Computed values

Formula, Space group, Method, Result
cobalt pyroborate, P-1, r²SCAN+U, Co 3d PDOS per atom integrated over occupied states 7.2; occupied Co 3d band center relative to the valence band maximum -2.51 eV; B 2p PDOS per atom integrated over occupied states 1.1; occupied B 2p band center relative to the valence band maximum -5.81 eV; O 2p PDOS per atom integrated over occupied states 5.1; occupied O 2p band center relative to the valence band maximum -4.08 eV
La2ScAs2, P4/mbm, r²SCAN+rVV10, La 5d projected DOS at the Fermi level (states/eV per La atom) 0.89; La 4f projected DOS at the Fermi level (states/eV per La atom) 0.10; Sc 3d projected DOS at the Fermi level (states/eV per Sc atom) 1.63; As 4s projected DOS at the Fermi level (states/eV per As atom) 0.011; As 4p projected DOS at the Fermi level (states/eV per As atom) 0.077